| Formula | Case | Method | Remark | Result |
|---|---|---|---|---|
| B substituting for Si at the coincidence interface of Si-terminated NiSi2(111) with Ti-terminated TiN(111) | one solute atom per 0.88 nm², with TiN strained -2.8% and -2.8% to fit a 7:12 surface-cell match at 10.9° rotation | DFT (r2SCAN) | this method missed its lab check; an idealized interface, with no sites tried inside the TiN; the conductor would break within itself first | Rice-Wang change in work of separation per solute atom, solute on the TiN fracture surface (negative if embrittling) 0.85 eV; areal change in work of separation caused by the solute (negative if embrittling), solute on the TiN fracture surface 0.15 J m⁻² |
| interfacial F in the Rh(111)/N-TiN(111) coincidence interface (N-terminated TiN) | one solute atom per 1.00 nm², with TiN strained -0.4% and -0.4% to fit a 16:13 surface-cell match at 13.9° rotation | DFT (r2SCAN) | this method missed its lab check; an idealized interface, with no sites tried inside the TiN; a lower, rearranged form isn't counted; the host has moments that may be an artifact | solute-induced change in the work of separation per solute atom in the Rice-Wang model, solute on the Rh side after fracture (negative = embrittling) -2.01 eV; change in work of separation per area for cleavage that leaves the solute on rhodium -0.32 J m⁻² |
| interstitial N at the (101) twin boundary in C54 TiSi$_2$ | solute coverage of one atom per 0.80 nm², a < b < c setting | DFT (PBEsol) | not checked against measurements | Rice-Wang change in cleavage work per impurity atom (negative when embrittling), impurity at its minimum-energy site on either cleaved surface -1.84 eV |
| substitutional W on the Ru site at the Σ3 (111)[1-10] symmetric tilt grain boundary of CsCl-type RuAl | 0.62 nm² per solute atom | DFT (PBEsol) | not checked against measurements; the fracture surfaces are metastable | Rice-Wang change in cleavage work per impurity atom (negative when embrittling), impurity at its minimum-energy site on either cleaved surface -1.43 eV |
| interstitial H at the coincidence interface of Al3Sc(111) with Ti(0001) | one solute atom per 0.87 nm², matched at 1:4 surface cells, rotated by 0°, Ti strained by -1.6% and -1.6% | DFT (r2SCAN) | this method missed its lab check; an idealized interface, with no sites tried inside the Ti; the conductor would break within itself first | Rice-Wang change in work of separation per solute atom, solute on the Al$_3$Sc fracture surface (negative if embrittling) 0.25 eV; areal change in work of separation caused by the solute (negative if embrittling), solute on the Al$_3$Sc fracture surface 0.05 J m⁻² |
| lead impurity at the CSL Σ9 (221)[1-10] symmetric tilt boundary in fcc gold | 0.77 nm² per solute atom | RPBE | only its sign in r2SCAN was checked against measurements | solute-induced change in the work of separation per solute atom in the Rice-Wang model, solute staying where cleavage leaves it (negative = embrittling) -0.53 eV |
| S on the Si site at the (103)[010] symmetric tilt grain boundary in C11b WSi$_2$ | 1.00 nm² per solute atom | DFT (r2SCAN) | not checked against measurements | Rice-Wang change in cleavage work per impurity atom (negative when embrittling), impurity at its minimum-energy site on either cleaved surface -3.12 eV; solute-induced change in work of separation, with the solute at its most stable site on either fracture surface -0.50 J m⁻²; surface binding energy of the solute with respect to a substitutional site in bulk WSi$_2$, most stable site on either fracture surface, negative for binding -3.94 eV |
| interfacial O in the Ir(111)/Ti-TiN(111) coincidence interface (Ti-terminated TiN) | one solute atom per 1.02 nm², with TiN strained 0.8% and 0.8% to fit a 16:13 surface-cell match at 13.9° rotation | RPBE | the same calculation in r2SCAN missed its lab check; an idealized interface, with no sites tried inside the TiN; the conductor would break within itself first | solute-induced change in the work of separation per solute atom in the Rice-Wang model, solute on the Ir side after fracture (negative = embrittling) -0.80 eV |
| C substitution for Si at the (111) TB in MnP-type NiSi | 1.14 nm² per solute atom | DFT (PBEsol) | not checked against measurements; the cut leaves faces that lie above the crystal's plain ones | Rice-Wang change in cleavage work per impurity atom (negative when embrittling), impurity at its minimum-energy site on either cleaved surface -0.55 eV |
| titanium at the Σ3 (112)[1-10] symmetric tilt grain boundary in fcc copper | 0.63 nm² per solute atom | DFT (PBEsol) | only its sign in r2SCAN was checked against measurements | Rice-Wang change in cleavage work per impurity atom (negative when embrittling), impurity at its minimum-energy site on either cleaved surface 0.07 eV |
| hcp Ru Σ7 (21-30)[0001] symmetrical tilt grain boundary with Zn impurity | 0.61 nm² per solute atom | DFT (r2SCAN) | only its sign was checked against measurements; the host has moments that may be an artifact | Rice-Wang change in cleavage work per impurity atom (negative when embrittling), impurity at its minimum-energy site on either cleaved surface -0.88 eV; solute-induced change in work of separation, with the solute at its most stable site on either fracture surface -0.23 J m⁻² |
| fcc Ir Σ7 (321)[-111] symmetrical tilt boundary containing C | 0.83 nm² per solute atom | DFT (PBEsol) | only its sign in r2SCAN was checked against measurements | Rice-Wang change in cleavage work per impurity atom (negative when embrittling), impurity at its minimum-energy site on either cleaved surface -1.13 eV |
| Σ5 (310)[001] symmetric tilt coincidence-site-lattice boundary in CsCl-type NiAl with Mn occupying the Al site | 0.78 nm² per solute atom | DFT (PBEsol) | not checked against measurements | solute-induced change in the work of separation per solute atom in the Rice-Wang model, solute staying where cleavage leaves it (negative = embrittling) 0.08 eV |
| H-doped Σ3(110) twist grain boundary in bcc molybdenum | 0.84 nm² per solute atom | DFT (r2SCAN) | only its sign was checked against measurements | Rice-Wang change in cleavage work per impurity atom (negative when embrittling), impurity at its minimum-energy site on either cleaved surface -0.83 eV; solute-induced change in work of separation, with the solute at its most stable site on either fracture surface -0.16 J m⁻² |
| Mg at the Mo(110)/β-Si$_3$N$_4$(0001) coincidence interface | one solute atom per 1.05 nm², with Si$_3$N$_4$ strained 3.6% and 1.5% to fit a 15:2 surface-cell match at 19.5° rotation | RPBE | the same calculation in r2SCAN missed its lab check; an idealized interface, with no sites tried inside the Si3N4; the fracture surfaces are metastable | solute-induced change in the work of separation per solute atom in the Rice-Wang model, solute on the Mo side after fracture (negative = embrittling) -0.07 eV |
| S occupying a Co site at the coincidence-site-lattice Σ5 (310)[001] symmetric tilt boundary in fluorite CoSi$_2$ | 0.89 nm² per solute atom | DFT (r2SCAN) | not checked against measurements; a lower, rearranged form isn't counted; the host has moments that may be an artifact; the fracture surfaces are metastable | solute-induced change in the work of separation per solute atom in the Rice-Wang model, solute staying where cleavage leaves it (negative = embrittling) -3.20 eV; change in work of separation per area, solute retained at the site exposed by cleavage -0.57 J m⁻²; free-surface segregation energy ΔE$_{seg}$^FS in CoSi$_2$, relative to the solute on a substitutional bulk site, with the solute where cleavage leaves it (negative = segregation favored) -3.68 eV |
| N at the Ru(0001)/bilayer graphene coincidence interface | solute density one per 0.82 nm², 13:16 coincidence cell, 13.9° rotation, graphene strained by -1% and -1% | rev-vdW-DF2 | the same calculation in r2SCAN missed its lab check; an idealized interface, with no sites tried inside the graphene | solute-induced change in the work of separation per solute atom in the Rice-Wang model, solute on the Ru side after fracture (negative = embrittling) -1.18 eV |
| Cl substituting for Cu at the coincidence interface of Al-terminated θ-CuAl2(001) with TiN(001) | one solute atom per 0.72 nm², matched at 1:4 surface cells, rotated by 0°, TiN strained by 0.3% and 0.3% | DFT (r2SCAN) | this method missed its lab check; an idealized interface, with no sites tried inside the TiN | Rice-Wang change in work of separation per solute atom, solute on the TiN fracture surface (negative if embrittling) -2.50 eV; areal change in work of separation caused by the solute (negative if embrittling), solute on the TiN fracture surface -0.56 J m⁻² |
| interstitial H at the coincidence interface of Si-terminated NiSi2(111) with Ta-terminated WC-type TaN(0001) | one solute atom per 0.88 nm², matched at 7:12 surface cells, rotated by 10.9°, TaN strained by -1% and -1% | DFT (r2SCAN) | this method missed its lab check; an idealized interface, with no sites tried inside the TaN; the host has moments that may be an artifact; the conductor would break within itself first | Rice-Wang change in work of separation per solute atom, solute on the TaN fracture surface (negative if embrittling) -1.22 eV; areal change in work of separation caused by the solute (negative if embrittling), solute on the TaN fracture surface -0.22 J m⁻² |
| O-segregated Ru(0001)/TaN(0001) coincidence interface, with TaN in the WC prototype and N-terminated | one solute atom per 1.01 nm², with TaN strained 2.2% and 2.2% to fit a 16:13 surface-cell match at 13.9° rotation | DFT (PBEsol) | the same calculation in r2SCAN missed its lab check; an idealized interface, with no sites tried inside the TaN; the fracture surfaces are metastable | solute-induced change in the work of separation per solute atom in the Rice-Wang model, solute on the Ru side after fracture (negative = embrittling) -2.34 eV |
| aluminum at the Σ3 (112)[1-10] symmetric tilt grain boundary in fcc rhodium | 0.71 nm² per solute atom | DFT (r2SCAN) | only its sign was checked against measurements | Rice-Wang change in cleavage work per impurity atom (negative when embrittling), impurity at its minimum-energy site on either cleaved surface -0.28 eV; solute-induced change in work of separation, with the solute at its most stable site on either fracture surface -0.06 J m⁻² |
| P substituting for Co at the coincidence interface of Si-terminated CoSi2(111) with Si-terminated 3C-SiC(111) | one solute atom per 1.10 nm², with SiC strained 1.5% and 1.5% to fit a 9:13 surface-cell match at 13.9° rotation | DFT (PBEsol) | the same calculation in r2SCAN missed its lab check; an idealized interface, with no sites tried inside the SiC | Rice-Wang change in work of separation per solute atom, solute on the CoSi$_2$ fracture surface (negative if embrittling) -1.37 eV |
| interstitial O at the Si-terminated CoSi$_2$(111)/Ta-terminated WC-type TaN(0001) coincidence interface | one solute atom per 0.86 nm², with TaN strained -2.2% and -2.2% to fit a 7:12 surface-cell match at 10.9° rotation | DFT (PBEsol) | the same calculation in r2SCAN missed its lab check; an idealized interface, with no sites tried inside the TaN; the conductor would break within itself first | Rice-Wang change in work of separation per solute atom, solute on the CoSi$_2$ fracture surface (negative if embrittling) 0.03 eV |
| interstitial F at the coincidence interface of Si-terminated CoSi2(111) with β-Si3N4(0001) | one solute atom per 0.49 nm², with Si$_3$N$_4$ strained -1.2% and -1.2% to fit a 4:1 surface-cell match at 0° rotation | DFT (PBEsol) | the same calculation in r2SCAN missed its lab check; an idealized interface, with no sites tried inside the Si3N4; the fracture surfaces are metastable | Rice-Wang change in work of separation per solute atom, solute on the CoSi$_2$ fracture surface (negative if embrittling) -1.52 eV |